DFT-PBE gives the (10-10) surface plane of hexagonal iron selenide (9.9 Å thick) a specific surface energy of 0.58 J m-2. PET-OMat-S (machine-learned potential) gives the (010) surface plane of Pt2GeSi (Pmc21) (12.2 Å thick) a specific surface energy of 1.48 J m-2. DFT-r2SCAN gives the (100) surface of WTiO4 (Imm2) (8.0 Å film) (remark: doubtful: it includes the strain energy of another functional's geometry) a specific surface energy of 0.58 J m-2. DFT-PBEsol gives the (110) surface plane of CoCuAl2 (P4/mmm) (4.0 Å thick) a specific surface energy of 1.86 J m-2. PET-MAD-S 1.6 (machine-learned potential) predicts that the (110) surface plane of CsCl-type cesium hydride (16.3 Å thick) has a specific surface energy of 0.18 J m-2. PET-OMat-S (machine-learned potential) gives the (010) surface plane of MnWSi2 (Amm2) (6.0 Å thick) a specific surface energy of 2.21 J m-2. rSCAN gives the (110) surface plane of β-cristobalite silica (I-42d) (8.8 Å thick) (remark: doubtful: it includes the strain energy of another functional's geometry) a specific surface energy of 2.18 J m-2. Experiment gives SiO2 (amorphous) a mean surface energy of 0.27 J/m² (surface enthalpy). SevenNet-0 (machine-learned potential) predicts that the (100) surface plane of Si2CGe (Pmn21) (10.1 Å thick) has a specific surface energy of 0.84 J m-2. MACE-MPA-0 (machine-learned potential) gives the (001) surface plane of beta-cesium chloride (6.9 Å thick) a specific surface energy of 0.13 J m-2. DFT (LDA) gives the (0001) surface plane of MnCo2 (P-3m1) (6.0 Å thick) (remark: doubtful: it includes the strain energy of another functional's geometry) a specific surface energy of 2.71 J m-2. DFT-PBEsol predicts that the (110) surface plane of D03 Mg3La (7.9 Å thick) has a specific surface energy of 0.93 J m-2. DFT-PBEsol predicts that the (001) surface plane of indium (I-43d) (9.0 Å thick) has a specific surface energy of 0.54 J m-2. In the lab, In (I4/mmm) shows a mean surface energy of 0.63 J/m² (generally measured just below melting point). PET-MAD-S 1.6 (machine-learned potential) predicts that the (11-20) surface of InAuSb2 (R3m) (9.0 Å film) has a specific surface energy of 0.39 J m-2. PET-OMAD-S (machine-learned potential) gives the (110) surface of SnSi2 (I41/amd) (5.2 Å film) a specific surface energy of 1.08 J m-2. DFT-PBE gives the (11-20) surface plane of Mg2HgZnTe4 (R3m) (11.4 Å thick) a specific surface energy of 0.22 J m-2. DFT (LDA) predicts that the (11-20) surface plane of V2MnCoSb2 (R3m) (4.1 Å thick) (remark: doubtful: it includes the strain energy of another functional's geometry) has a specific surface energy of 2.02 J m-2. DFT-PBE predicts that the (110) surface plane of CsCl-type MgPd (6.8 Å thick) has a specific surface energy of 1.09 J m-2. DFT-PBEsol gives the (100) surface plane of Pb3SSe2 (Immm) (4.3 Å thick) a specific surface energy of 0.27 J m-2. DFT-PBEsol predicts that the (0001) surface plane of CrSn2 (P6422) (5.0 Å thick) has a specific surface energy of 0.58 J m-2. DFT-PBE predicts that the (111) surface plane of fluorite-type cobalt disilicide (Fm-3m) (12.4 Å thick) has a specific surface energy of 1.44 J m-2. DFT-PBE gives the (110) surface plane of TiCoCuAl (P4mm) (4.0 Å thick) (remark: doubtful: it includes the strain energy of another functional's geometry) a specific surface energy of 1.57 J m-2. PET-OMAD-S (machine-learned potential) gives the (11-20) surface plane of In2Ga3As5 (R3m) (6.2 Å thick) a specific surface energy of 0.58 J m-2. DFT-PBEsol predicts that the (111) surface plane of L12 Fe3Pt (Pm-3m) (4.2 Å thick) has a specific surface energy of 2.25 J m-2. DFT-PBEsol gives the (111) surface plane of cuprite (cuprous oxide) (7.3 Å thick) a specific surface energy of 0.93 J m-2. PET-OMat-S (machine-learned potential) predicts that the (001) surface plane of Ca2Ag7 (Cmcm) (14.3 Å thick) has a specific surface energy of 0.69 J m-2. MEAM (force field) predicts that the (001) surface plane of rock-salt titanium nitride (10.6 Å thick) has a specific surface energy of 1.77 J m-2. DFT-r2SCAN predicts that the (010) surface of Nb3TiO8 (Cmmm) (3.5 Å film) has a specific surface energy of 1.23 J m-2. SevenNet-l3i5 (machine-learned potential) predicts that the (001) surface plane of rock-salt cadmium oxide (14.1 Å thick) has a specific surface energy of 0.52 J m-2. In the lab, CdO (Fm-3m) shows a mean surface energy of 0.5 J/m² (rough surface enthalpy from heat of dissolution of powder, heat of solution calorimetry). DFT-PBE gives the (100) surface plane of SnSi2CGe2 (Imm2) (5.4 Å thick) (remark: doubtful: it includes the strain energy of another functional's geometry) a specific surface energy of 0.58 J m-2. DFT-PBE gives the (110) surface plane of WMo (P4/mmm) (4.5 Å thick) a specific surface energy of 2.88 J m-2. PET-MAD-S 1.6 (machine-learned potential) gives the (001) surface plane of rhodium silicide (P21/c) (10.2 Å thick) a specific surface energy of 1.60 J m-2. SCC-DFTB (tight binding) gives the (10-10) surface plane of 4H-silver (7.6 Å thick) a specific surface energy of 1.12 J m-2. Measurements on Ag (Fm-3m) find a mean surface energy of 1.14 J/m² (crystal-vapor).